- Si1 Ti1 [Pnma, #62], freestanding nanowire (growth direction [100], diameter 0.42 nm), 6 atoms per repeat, as Ti3Si3, 300 K, current along the wire: r2SCAN (remark: not checked against measurements; partly reconstructed from the ideal cut; magnetic here, unlike the bulk, perhaps spuriously) ballistic conductance for a Fermi level shift of -0.2 eV 0.465 G₀, ballistic conductance for a Fermi level shift of -0.1 eV 0.0388 G₀, ballistic conductance for a Fermi level shift of +0.1 eV 0.0685 G₀, ballistic conductance for a Fermi level shift of +0.2 eV 0.442 G₀
- free pair of neutral helium and indium atoms, lowest electronic state found, head-on collision, by centre-of-mass energy: scalar-relativistic r²SCAN (remark: not checked against measurements) closest-approach distance at 1000 eV 0.2809 Å, closest-approach distance at 3000 eV 0.1587 Å
- Pt [Fm$\bar{3}$m, #225], S adatom on the (111) surface, unreconstructed, with the B step (close-packed, with a triangular microfacet), on the vicinal (332) surface with terraces 12.8 Å wide, one S per 8.3 Å of step, with S at the step, in an hcp hollow, bonded to 1 Pt of the step's edge and 2 Pt of the terrace: PBEsol (remark: not checked against measurements; on a coarse k-mesh; may be a saddle) relative energy ΔE with respect to the preferred site at the step 0.27 eV
- monoclinic (P21/c) ZrO2 with La on 12.5% of the cation sites and compensating vacancies on 3.12% of the O sites, with the dopants filling adjacent cation planes in turn, normal to the polar phase's a axis, stress-free, Zr28La4O62 cell: r²SCAN+rVV10 monoclinic cell angle 97.6 deg, volume/cation 36.25 Å³